DFT results

DFT-r2SCAN run on amorphous multicomponent oxide with In, Ga and Zn cations in a mole ratio of 10:1:1, In atom (bonded to 6 O at 2.11 to 2.33 Å), defect-free, quenched sample 7 (remark: such values missed their lab check, which had only other elements; a learned potential made the glass) finished: ¹¹⁵In NMR quadrupolar coupling parameter C_Q = 59 MHz, asymmetry parameter η of the electric field gradient tensor = 0.42
LAK ΔSCF on r2SCAN geometries run on amorphous multicomponent oxide with In, Ga and Zn cations in a mole ratio of 1:1:2, random atom, defect-free (remark: not checked against measurements; a learned potential made the glass) finished: ΔBE(O 1s) vs. the defect-free film's O mean, avg. of the 3 sites bonded to 1 Ga + 3 Zn = -0.05 eV, O 1s XPS binding-energy shift from the element's average in the defect-free film (mean over the 5 sites with a bonding environment of 2 In, 1 Ga and 1 Zn) = 0.00 eV, ΔBE(O 1s) vs. the defect-free film's O mean, avg. of the 6 sites bonded to 2 In + 2 Zn = -0.11 eV, ΔBE(O 1s) vs. the defect-free film's O mean, avg. of the 3 sites bonded to 3 In + 1 Zn = -0.19 eV, O 1s XPS binding-energy shift from the element's average in the defect-free film (mean over the 6 sites with a bonding environment of 1 In, 1 Ga and 2 Zn) = 0.04 eV
LAK on r2SCAN geometries run on amorphous Ga-Zn oxide (Ga:Zn = 1:1), O atom (bonded to 3 Ga; 3.00 Å from the defect) at an O vacancy (charge 0; the missing O was bonded to 2 Ga and 1 Zn; nearest metals Ga at 1.5 Å, Ga at 1.6 Å, Zn at 2.3 Å, Zn at 3.3 Å and Ga at 3.6 Å) (remark: such values missed their lab check; a learned potential made the glass) finished: ¹⁷O quadrupolar coupling constant C_Q = 5.49 MHz
r2SCAN+rVV10 run on α-cristobalite SiO2(101) with 4.9 OCH3 per nm², Cl atom (bonded to C of the surface) of reacted BCl3 (split into BCl2 (on O) and CH3Cl (with CH3 from the slab, with no bond to the surface)), coverage 0.61 per nm² (remark: other products may be lower) finished: adsorbate–surface Cl–C bond length = 1.79 Å, height above the topmost non-hydrogen atom of the adsorbate-free surface = 0.7 Å